First-principles data

With r2SCAN, we obtain for the oxygen–sulfur complex (Oᵢ–S_C) in 4H-silicon carbide (4H phase, q = 0, C lattice site with 4 C–Si distances of 1.89 Å) an avg. Bader charge (2 Si sites, 1.7 Å from defect center) of 2.79 e, an avg. Bader charge (4 C sites, 2.7 Å from defect center) of -2.70 e, a Bader partial charge q on one silicon atom lying 2.7 Å from the defect center of 2.79 e, an avg. Bader charge (2 Si sites, 2.8 Å from defect center) of 2.73 e, a Bader partial charge q on one silicon atom lying 2.9 Å from the defect center of 2.73 e and a Bader partial charge q on one carbon atom lying 3.6 Å from the defect center of -2.69 e.